First-principles data

C on O's site with added H near the interface of amorphous HfO2 on amorphous In3GaZn2O8, 2.5 Å into the amorphous In3GaZn2O8 from interface 1 by TASK (remark: one site in one model; a metastable level in HSE06; the same calculation in HSE06 missed its lab check) → thermodynamic transition level ε(0/-1) relative to the valence band maximum of amorphous In3GaZn2O8 1.01 eV
Zn on Al's site near the interface of amorphous Al2O3 on amorphous In3GaZn2O8, 1.2 Å into the amorphous Al2O3 from interface 2, at a site bonded to 4 O by HSE (remark: one site in one model; involves a charge at which the stack's own anions bond to each other; this method missed its lab check) → thermodynamic transition level ε(+1/-1) relative to the valence band maximum of amorphous In3GaZn2O8 0.77 eV, (+1/-1) charge transition level below the CBM of amorphous In3GaZn2O8 1.49 eV, thermodynamic transition level ε(+1/-1) relative to the valence band maximum of amorphous Al2O3 1.23 eV, (+1/-1) charge transition level below the CBM of amorphous Al2O3 4.21 eV